DFT results

Compound; Space group; System; Method; Remark; Transition level ε(+3/+2) measured from the VBM [eV]; Transition level ε(+3/+2) measured down from the CBM [eV]; Transition level ε(+2/+1) measured from the VBM [eV]; Transition level ε(+2/+1) measured down from the CBM [eV]
rutile MgF2; P42/mnm; Se on F's site; r2SCAN with HSE06 band edges; "an unsure finite-size correction; the host's gap may be too narrow; this method missed its lab check"; 2.72; 6.74; 3.09; 6.38